First-principles data

According to r2SCAN+rVV10, the band of the Hf-O stretch of OH bonded to three Hf (one mode per cell) at the reacting site after the step O-H* + HfCl4 → O-HfCl3* + HCl on hydroxylated m-HfO2(001) with 7.6 bridging OH/nm² (computational cell 1.1 nm² in area) (remark: the product may have lower forms) has an average bond length for the stretching mode of 2.154 Å and a Cartesian spring constant between the bonded atoms along the internuclear axis of 6.1 eV/Å².
According to DFT-PBEsol, the band of the Ga-H stretch of GaH bonded to three N (2 modes per cell) at the reacting site before the step H* + H* → H2(g) (at two neighbouring top atoms (Ga-H and Ga-H); with H on three top atoms in four) on H-covered Al0.25Ga0.75N(0001) (computational cell 1.0 nm² in area) has an average bond length for the stretching mode of 1.551 Å.
According to r2SCAN+rVV10, the band of the O-H stretch of weakly hydrogen-bonded OH bonded to Hf and Si (one mode per cell) at the reacting site after the step Si-O-H* + HfCl4 → Si-O-HfCl3* + HCl (earlier: SiCl4 binds at O-H and loses Cl as HCl, then H2O replaces the grafted group's Cl with OH, releasing HCl (three times)) on hydroxylated α-cristobalite SiO2(101) (single silanols, 4.9 OH/nm²) (computational cell 1.6 nm² in area) (remark: the product may have lower forms) has an average bond length for the stretching mode of 0.975 Å, a Cartesian spring constant between the bonded atoms along the internuclear axis of 43.9 eV/Å² and a d(H···O) of 2.45 Å.
At the r2SCAN+rVV10 level, the band of the Hf-O stretch of O bonded to two Al and Hf (mixed with the Al-O stretch of O bonded to two Al and Hf; one mode per cell) at the reacting site after the step O-H* + HfI4 → O-HfI3* + HI on hydroxylated α-Al2O3(0001) (15.3 bridging OH/nm²) (computational cell 1.4 nm² in area) (remark: the product may have lower forms) shows an average bond length for the stretching mode of 1.951 Å, a Cartesian spring constant between the bonded atoms along the internuclear axis of 16.9 eV/Å² and a contribution of the assigned motion to the band of 54 %.